Calculated properties

PBE0-D3(BJ)//ωB97X-D3(BJ) run on the gas-phase dissociative electron attachment e⁻ + CH2FCHF2 → CHF2CHF⁻ (as loosely held pieces) + H, parent molecule: 1,1,2-trifluoroethane (remark: not checked against measurements) finished: thermodynamic threshold (T = 0 K) = 2.41 eV
ωB97M-V//ωB97X-D3(BJ) run on process CH2Br2(g) + e⁻ → CH2Br(g) + Br⁺(g) + 2e⁻ finished: thermodynamic threshold (T = 0 K) = 14.40 eV
PBE0-D3(BJ)//ωB97X-D3(BJ) run on gas-phase dissociative electron attachment e⁻ + Ti(NEtMe)2 → Ti(NEtMe) + NEtMe⁻ (remark: not checked against measurements; a ground state's spin is unsure) finished: thermodynamic threshold (T = 0 K) = 2.96 eV
ωB97M-V//ωB97X-D3(BJ) run on gas-phase dissociative electron attachment e⁻ + EtPO3H2 → CH3CHP(O)(OH)2⁻ + H, parent molecule: ethylphosphonic acid (remark: not checked against measurements) finished: thermodynamic threshold (T = 0 K) = 2.64 eV
r²SCAN-D4//ωB97X-D3(BJ) run on gas-phase ion-pair formation e⁻ + Ru(EtCp)Me(CO)2 → RuMe(CO)2⁺ + EtCp⁻ + e⁻ (remark: not checked against measurements) finished: thermodynamic threshold (T = 0 K) = 9.67 eV
ωB97M-V//ωB97X-D3(BJ) run on Au⁺ + F + 2e⁻ channel of gas-phase AuF electron ionization (remark: not checked against measurements) finished: thermodynamic threshold (T = 0 K) = 11.98 eV
B2GP-PLYP-D3(BJ)//ωB97X-D3(BJ) run on dissociative electron ionisation of an isolated Sb(NH2)3 molecule into Sb(NH2)2⁺, neutral NH2 and 2 outgoing electrons (remark: not checked against measurements) finished: thermodynamic threshold (T = 0 K) = 9.26 eV
r²SCAN-D4//ωB97X-D3(BJ) run on process CF2ClI(g) + e⁻ → CF2Cl(g) + I⁺(g) + 2e⁻ finished: thermodynamic threshold (T = 0 K) = 12.33 eV